DFT results

- HNiOCl(010) surface (R3m, No. 160), film 9.7 angstroms in thickness: HSE06 magnetic moment 0.50 μB per atom
- Zn3Al (P4/mmm, No. 123): LDA density of states within about 0.2 eV of the Fermi level 0.310 states/eV per atom
- BaSr3Ir2O9 (P-3m1): PBEsol density of states within about 0.4 eV of the Fermi level 0.464 states/eV per atom, spin polarisation near the Fermi level -13.31 %, largest spin moment on one atom 1.088 μB
- Ti8Cd3Cu (C2/m, No. 12): optB88-vdW (remark: doubtful: it includes the strain energy of another functional's geometry) formation energy -0.06 eV per atom
- Li4CaSc3 (Cmmm, No. 65): r²SCAN formation energy 0.21 eV per atom
- TiCoGe, (10-10) slab, thickness ≈ 10 Å, indices referred to the ordered cell: vdW-DF-C09 density of states within about 0.2 eV of the Fermi level 1.082 states/eV per atom
- K3ZnF6 (I4/m, No. 87): vdW-DF3-opt1 density of states within about 0.4 eV of the Fermi level 0.595 states/eV per atom
- TaNi2Al(110) surface (Fm-3m, No. 225), film 8.4 angstroms in thickness: HSE06 theoretical band gap 0.00 eV; vs observed: bulk TaNi2Al (Heusler, Fm-3m): band gap 0 eV (a metal, no gap)
- BaMoO4(001) surface (P2_1/m, No. 11), film 22.4 angstroms in thickness: HISS+SOC theoretical smallest direct gap 6.431 eV; vs observed: bulk BaMoO4 (scheelite, I41/a): optical gap 4.3 eV (powder, solid-state synthesis at 900 C, crystallite size 154 nm, UV-Vis absorption)
- Ag2Ga2S3Te (C2, No. 5), P_S defect (site 1 of 2), 1 of 12 replaced: r²SCAN lattice constant a 12.29 Å, lattice constant b 5.735 Å, lattice constant c 6.004 Å, mean distance from the doped site to its 4 nearest neighbours 2.371 Å, change in volume per atom -0.053 %
- RuO2 (P4_2/mnm, No. 136), Si_O defect, 1 of 16 replaced: r²SCAN substitution energy 5.22 eV
- AgAl2Cu2 (P4/m, No. 83): PET-MAD-S 1.6 (machine-learned potential) shear modulus (Hill average) 42.32 GPa, Young's modulus (Hill average) 112.7 GPa, elastic constant C11 166.7 GPa, elastic constant C12 61.73 GPa, elastic constant C13 101.7 GPa, elastic constant C33 138.4 GPa
- Pt3Cu2Al3 (P4mm, No. 99), neutral V_Al defect (next to 4 Al, 4 Cu and 4 Pt), 32-atom host supercell: TM density of states within about 0.4 eV of the Fermi level 0.394 states/eV per atom
- Mg2Ag3In (Cmmm, No. 65), neutral H_i defect, 36-atom host supercell: PBEsol density of states within about 0.4 eV of the Fermi level 0.214 states/eV per atom
- MoFeIr6 (P4/mmm, No. 123), W_Mo defect, 1 of 4 replaced: r²SCAN (remark: not the ground state) lattice constant a 3.845 Å, lattice constant c 7.664 Å, mean distance from the doped site to its 12 nearest neighbours 2.712 Å, change in volume per atom 0.095 %
- ordered Si0.5Ge0.5 (Amm2, No. 38), neutral V_Ge defect (next to 1 Ge and 3 Si), +1.5% biaxial (10-10) strain, 32-atom supercell, Ge-rich conditions: PET-OMat-S (machine-learned potential) (remark: doubtful: the cell, or its vacuum, may be too small for this result) formation energy 3.04 eV